crystal, space group, system, experimental value, method, remark, result
SrHfS3, R-3, -, -, DFT-HSE06, -, lowest photon energy hν with α ≥ 10 μm⁻¹ 3.634 eV; reflectance at 589 nm 17.84 %; refractive index n (λ = 589 nm) 2.463; extinction coefficient κ (λ = 589 nm) 0.000; refractive index n (λ = 193 nm) 2.346; extinction coefficient κ (λ = 193 nm) 1.080
ordered LuMo0.5W0.5N3, R3, -, -, r2SCAN+rVV10, -, lowest photon energy hν with α ≥ 10 μm⁻¹ 1.931 eV; reflectance at 589 nm 42.51 %; refractive index n (λ = 589 nm) 4.518; extinction coefficient κ (λ = 589 nm) 0.992; refractive index n (λ = 193 nm) 2.254; extinction coefficient κ (λ = 193 nm) 1.565
fcc Ar, Fm-3m, -, "refractive index = 1.29 (solid, at 488 nm, 60 K)", HSE12+SOC, -, lowest photon energy hν with α ≥ 10 μm⁻¹ 11.11 eV; reflectance at 589 nm 2.298 %; refractive index n (λ = 589 nm) 1.357; extinction coefficient κ (λ = 589 nm) 0.000; refractive index n (λ = 193 nm) 1.407; extinction coefficient κ (λ = 193 nm) 0.000
GaBr2 (gallium dibromide), C2/m, under 3 GPa, -, evGW0@PBEsol, -, lowest photon energy hν with α ≥ 10 μm⁻¹ 4.704 eV; reflectance at 589 nm 12.35 %; refractive index n (λ = 589 nm) 2.084; extinction coefficient κ (λ = 589 nm) 0.000; refractive index n (λ = 193 nm) 2.408; extinction coefficient κ (λ = 193 nm) 0.824
Au2CaSe4, I41/a, under 1 GPa, -, DFT-PBEsol, -, lowest photon energy hν with α ≥ 10 μm⁻¹ 1.192 eV; reflectance at 589 nm 43.86 %; refractive index n (λ = 589 nm) 3.704; extinction coefficient κ (λ = 589 nm) 2.065; refractive index n (λ = 193 nm) 1.605; extinction coefficient κ (λ = 193 nm) 1.877
trirutile VTa2O6, -, (001)-plane biaxial strain: +2%, -, DFT-r2SCAN, not the ground state, lowest photon energy hν with α ≥ 10 μm⁻¹ 1.297 eV; reflectance at 589 nm 16.62 %; refractive index n (λ = 589 nm) 1.928; extinction coefficient κ (λ = 589 nm) 0.823; refractive index n (λ = 193 nm) 2.175; extinction coefficient κ (λ = 193 nm) 1.236
CdNaF3, R3c, -, -, LAK, -, lowest photon energy hν with α ≥ 10 μm⁻¹ 5.535 eV; reflectance at 589 nm 3.379 %; refractive index n (λ = 589 nm) 1.450; extinction coefficient κ (λ = 589 nm) 0.000; refractive index n (λ = 193 nm) 1.597; extinction coefficient κ (λ = 193 nm) 0.266
Al4CO4 (aluminum tetraoxycarbide), Cmc21, -, "Al4CO4 (orthorhombic): refractive index = 1.985 (at 589 nm, least principal value)", LAK, -, lowest photon energy hν with α ≥ 10 μm⁻¹ 5.825 eV; reflectance at 589 nm 7.859 %; refractive index n (λ = 589 nm) 1.779; extinction coefficient κ (λ = 589 nm) 0.000; refractive index n (λ = 193 nm) 2.223; extinction coefficient κ (λ = 193 nm) 0.299
andalusite (Al2SiO5), -, under 16 GPa, "Al2SiO5 (andalusite, Pnnm) at ambient pressure: refractive index = 1.64 (approximate average index)", LAK, -, lowest photon energy hν with α ≥ 10 μm⁻¹ 8.421 eV; reflectance at 589 nm 5.428 %; refractive index n (λ = 589 nm) 1.607; extinction coefficient κ (λ = 589 nm) 0.000; refractive index n (λ = 193 nm) 1.756; extinction coefficient κ (λ = 193 nm) 0.019
CS2 (carbon disulfide), Cmce, (001)-plane biaxial strain: -0.8%, -, HLE16, -, lowest photon energy hν with α ≥ 10 μm⁻¹ 3.729 eV; reflectance at 589 nm 12.47 %; refractive index n (λ = 589 nm) 2.092; extinction coefficient κ (λ = 589 nm) 0.000; refractive index n (λ = 193 nm) 1.029; extinction coefficient κ (λ = 193 nm) 0.003
ordered Sc0.4In0.2Ga0.4N, I4mm, -, -, DFT-PBEsol, -, lowest photon energy hν with α ≥ 10 μm⁻¹ 2.821 eV; reflectance at 589 nm 29.39 %; refractive index n (λ = 589 nm) 3.340; extinction coefficient κ (λ = 589 nm) 0.291; refractive index n (λ = 193 nm) 2.236; extinction coefficient κ (λ = 193 nm) 1.873
SnO (tin monoxide), Pca21, uniaxial [100] strain of -1.5%, unstrained SnO (P4/nmm): refractive index = 2.78 (at 589 nm), SCAN+rVV10, -, lowest photon energy hν with α ≥ 10 μm⁻¹ 2.822 eV; reflectance at 589 nm 24.42 %; refractive index n (λ = 589 nm) 2.954; extinction coefficient κ (λ = 589 nm) 0.000; refractive index n (λ = 193 nm) 1.511; extinction coefficient κ (λ = 193 nm) 1.266
MoCr2S2Se4, P3m1, -, -, rVV10, -, lowest photon energy hν with α ≥ 10 μm⁻¹ 1.205 eV; reflectance at 589 nm 45.55 %; refractive index n (λ = 589 nm) 4.477; extinction coefficient κ (λ = 589 nm) 1.701; refractive index n (λ = 193 nm) 1.181; extinction coefficient κ (λ = 193 nm) 1.720
MgBi4O8, P-1, -, -, DFT-PBEsol, -, lowest photon energy hν with α ≥ 10 μm⁻¹ 1.197 eV; reflectance at 589 nm 19.34 %; refractive index n (λ = 589 nm) 2.434; extinction coefficient κ (λ = 589 nm) 0.527; refractive index n (λ = 193 nm) 1.739; extinction coefficient κ (λ = 193 nm) 1.789
Pb2BaTe3, P-3m1, "(0001) in-plane biaxial strain of +1%, no out-of-plane cell relaxation", -, DFT-r2SCAN, -, lowest photon energy hν with α ≥ 10 μm⁻¹ 2.136 eV; reflectance at 589 nm 44.04 %; refractive index n (λ = 589 nm) 4.916; extinction coefficient κ (λ = 589 nm) 0.375; refractive index n (λ = 193 nm) 1.107; extinction coefficient κ (λ = 193 nm) 1.097
CaSnO3 (calcium stannate), P4/mbm, -, -, TASK, -, lowest photon energy hν with α ≥ 10 μm⁻¹ 5.308 eV; reflectance at 589 nm 8.482 %; refractive index n (λ = 589 nm) 1.822; extinction coefficient κ (λ = 589 nm) 0.000; refractive index n (λ = 193 nm) 2.077; extinction coefficient κ (λ = 193 nm) 0.278
ordered Cs0.5Rb0.5IO3, Pm, -, -, DFT-HSE06, -, lowest photon energy hν with α ≥ 10 μm⁻¹ 4.915 eV; reflectance at 589 nm 8.123 %; refractive index n (λ = 589 nm) 1.797; extinction coefficient κ (λ = 589 nm) 0.000; refractive index n (λ = 193 nm) 1.966; extinction coefficient κ (λ = 193 nm) 0.621
CrMg3O6, R3, -, -, DFT-PBEsol, -, lowest photon energy hν with α ≥ 10 μm⁻¹ 1.072 eV; refractive index n (λ = 589 nm) 2.772; refractive index n (λ = 193 nm) 1.273
CuAu-ordered CuInS2, P-4m2, -0.5% uniaxial strain along [110], "unstrained CuInS2 (chalcopyrite, I-42d): refractive index = 2.6", DFT-HSE06, -, lowest photon energy hν with α ≥ 10 μm⁻¹ 2.898 eV; reflectance at 589 nm 19.98 %; refractive index n (λ = 589 nm) 2.605; extinction coefficient κ (λ = 589 nm) 0.164; refractive index n (λ = 193 nm) 2.423; extinction coefficient κ (λ = 193 nm) 1.409
Pb3Te2Br2, C2/m, -1.5% biaxial strain in the (001) plane, -, DFT-HSE06, -, lowest photon energy hν with α ≥ 10 μm⁻¹ 2.219 eV; reflectance at 589 nm 37.41 %; refractive index n (λ = 589 nm) 4.135; extinction coefficient κ (λ = 589 nm) 0.239; refractive index n (λ = 193 nm) 0.882; extinction coefficient κ (λ = 193 nm) 1.362
VBaSbO6, P312, in the BaTaSbO6 lattice, -, DD-RSH-CAM, -, lowest photon energy hν with α ≥ 10 μm⁻¹ 4.772 eV; reflectance at 589 nm 10.95 %; refractive index n (λ = 589 nm) 1.989; extinction coefficient κ (λ = 589 nm) 0.000; refractive index n (λ = 193 nm) 1.363; extinction coefficient κ (λ = 193 nm) 0.650
Zn2AgCu3Si2Te8, C2, (010)-plane biaxial strain: +1%, -, TASK, -, lowest photon energy hν with α ≥ 10 μm⁻¹ 1.841 eV; reflectance at 589 nm 28.57 %; refractive index n (λ = 589 nm) 3.101; extinction coefficient κ (λ = 589 nm) 0.740; refractive index n (λ = 193 nm) 2.137; extinction coefficient κ (λ = 193 nm) 1.989
BiSrK, P4/nmm, -, -, TASK, -, lowest photon energy hν with α ≥ 10 μm⁻¹ 3.137 eV; reflectance at 589 nm 16.21 %; refractive index n (λ = 589 nm) 2.348; extinction coefficient κ (λ = 589 nm) 0.000; refractive index n (λ = 193 nm) 1.163; extinction coefficient κ (λ = 193 nm) 1.401
LaSO, Cmce, -, -, DFT-HSE06, -, lowest photon energy hν with α ≥ 10 μm⁻¹ 4.381 eV; reflectance at 589 nm 16.09 %; refractive index n (λ = 589 nm) 2.340; extinction coefficient κ (λ = 589 nm) 0.000; refractive index n (λ = 193 nm) 2.438; extinction coefficient κ (λ = 193 nm) 1.047
K2HfBr5I, I4mm, on the lattice of Tl2HfBr5I, -, r2SCAN+rVV10, -, lowest photon energy hν with α ≥ 10 μm⁻¹ 3.374 eV; reflectance at 589 nm 12.47 %; refractive index n (λ = 589 nm) 2.092; extinction coefficient κ (λ = 589 nm) 0.000; refractive index n (λ = 193 nm) 2.046; extinction coefficient κ (λ = 193 nm) 0.556
Ga3Y5N8, C222, -, -, DFT-r2SCAN, -, lowest photon energy hν with α ≥ 10 μm⁻¹ 2.525 eV; reflectance at 589 nm 28.86 %; refractive index n (λ = 589 nm) 3.308; refractive index n (λ = 193 nm) 2.417; extinction coefficient κ (λ = 193 nm) 1.403
GaCd2CuTe4, Pmn21, -, -, DFT-PBEsol, -, lowest photon energy hν with α ≥ 10 μm⁻¹ 1.724 eV; reflectance at 589 nm 34.16 %; refractive index n (λ = 589 nm) 3.645; refractive index n (λ = 193 nm) 1.276; extinction coefficient κ (λ = 193 nm) 2.172
Pb5Zn3Se4Te4, Cm, -, -, DFT-HSE06, -, lowest photon energy hν with α ≥ 10 μm⁻¹ 2.196 eV; reflectance at 589 nm 34.30 %; refractive index n (λ = 589 nm) 3.802; extinction coefficient κ (λ = 589 nm) 0.300; refractive index n (λ = 193 nm) 1.317; extinction coefficient κ (λ = 193 nm) 1.819
TlLi2Cl5, I4mm, -, -, DFT-HSE06, -, lowest photon energy hν with α ≥ 10 μm⁻¹ 4.350 eV; reflectance at 589 nm 4.709 %; refractive index n (λ = 589 nm) 1.554; extinction coefficient κ (λ = 589 nm) 0.000; refractive index n (λ = 193 nm) 1.610; extinction coefficient κ (λ = 193 nm) 0.395
Zn2BaAs2, P-3m1, -, -, TPSSh, -, lowest photon energy hν with α ≥ 10 μm⁻¹ 1.986 eV; reflectance at 589 nm 40.16 %; refractive index n (λ = 589 nm) 4.317; extinction coefficient κ (λ = 589 nm) 0.765; refractive index n (λ = 193 nm) 1.427; extinction coefficient κ (λ = 193 nm) 2.428
CsPbI3 (cesium lead triiodide), Cmcm, -, CsPbI3 (phase not stated): refractive index = 2.46 (at 435 nm), mTASK, -, lowest photon energy hν with α ≥ 10 μm⁻¹ 3.869 eV; reflectance at 589 nm 11.05 %; refractive index n (λ = 589 nm) 1.996; extinction coefficient κ (λ = 589 nm) 0.000; refractive index n (λ = 193 nm) 1.102; extinction coefficient κ (λ = 193 nm) 1.437
AuCs5O2Te, P4/mmm, uniaxial [001] strain of -0.75%, -, DFT-r2SCAN, -, lowest photon energy hν with α ≥ 10 μm⁻¹ 2.715 eV; reflectance at 589 nm 12.89 %; refractive index n (λ = 589 nm) 2.120; extinction coefficient κ (λ = 589 nm) 0.021; refractive index n (λ = 193 nm) 1.462; extinction coefficient κ (λ = 193 nm) 0.928